tetragonal Ir4LaLu3 (P4/mmm)
functional: r2SCAN
net magnetic moment: 0.00 μB per atom

rhombohedral INbO6 (R-3)
functional: r2SCAN+D4
net magnetic moment: 0.00 μB per atom

K2MgF4 (I4/mmm)
functional: r2SCAN
net magnetic moment: 0.00 μB per atom

orthorhombic CaSi2Y (Pmma)
functional: r2SCAN
net magnetic moment: 0.00 μB per atom

cubic BeH6MgNa2 (Fm-3m)
functional: r2SCAN
net magnetic moment: 0.00 μB per atom

rhombohedral CaO6Sr2Te (R-3)
functional: r2SCAN
net magnetic moment: 0.00 μB per atom

BaCaH4 (Pmc21)
functional: rev-vdW-DF2
net magnetic moment: 0.00 μB per atom

orthorhombic ILuS (Pmmn)
functional: r2SCAN+rVV10
net magnetic moment: 0.00 μB per atom

tetragonal S5Zn6 (I-4m2)
functional: r2SCAN
net magnetic moment: 0.00 μB per atom

CaOsIrSi2 (I-4m2)
functional: r2SCAN
net magnetic moment: 0.00 μB per atom

orthorhombic Br3ClK2Sr (Pnnm)
functional: r2SCAN
net magnetic moment: 0.00 μB per atom

tetragonal Cr4Ga8Li (I4/mmm)
functional: r2SCAN
net magnetic moment: 0.00 μB per atom

Sc2Rh4PtB2Te (P4/mbm)
functional: PBEsol
net magnetic moment: 0.00 μB per atom

orthorhombic Ba2InPd2 (Fdd2)
functional: r2SCAN
net magnetic moment: 0.00 μB per atom

orthorhombic AgBa2Pt (Amm2)
functional: r2SCAN
net magnetic moment: 0.00 μB per atom

rhombohedral As2SiZn (R3m)
functional: r2SCAN
net magnetic moment: 0.00 μB per atom